First-principles data

- CdHgTe2 in P-4m2: DFT-PBEsol unit cell dimension a 4.610 Å, lattice constant c 6.505 Å, crystallographic density Dx 6.826 g/cm3, avg. NN distance rNN 2.818 Å
- Ni₂RuGe in Fm3̄m, cubic: PET-OMat-S (machine-learned potential) wavenumber of the lowest-lying optical phonon at the Brillouin zone centre (negative if imaginary) 140.0 cm^-1
- ScBi₂FeO₆ in R3, rhombohedral, (0001)-plane biaxial strain: +1%: CHGNet 0.3.0 (machine-learned potential) V/N 14 Å³ per atom
- BaAlGe in P-6m2, +2.25% biaxial strain in the (0001) plane, other dimensions held: PET-OMAD-S (machine-learned potential) wavenumber of the lowest-lying optical phonon at the Brillouin zone centre (negative if imaginary) 42.25 cm^-1